DFT results

Cr₃S₄(0 0 1) surface [C2/m] (slab thickness = 15.5 Å) was studied in PBEsol (remark: not the ground state), where its nearest-neighbor distance averaged over all atoms equals 2.290 angstrom, its geometric slab thickness excluding atomic radii equals 14.90 angstrom and its shortest nearest-neighbor distance equals 2.182 angstrom.

The (101) surface of Pt3Al [I4/mcm] (6.7 Å film) was studied in PBEsol, where its nearest-neighbor distance averaged over all atoms equals 2.637 angstrom, its geometric slab thickness excluding atomic radii equals 4.589 angstrom and its shortest nearest-neighbor distance equals 2.602 angstrom.

An ultrathin sheet of In₅GaTe₂Se₄ [Cm] (1 layer thick) was studied in PBE+D3(BJ), where its formation energy from the elements equals -0.32 eV atom⁻¹.

Within WC, a neutral Ge vacancy (site 2 of 3) in Ge5Si9 [C2] (28-atom cell, Si-rich) (remark: doubtful: it includes the strain energy of another functional's geometry) is found to have a formation energy E_f of 3.58 eV.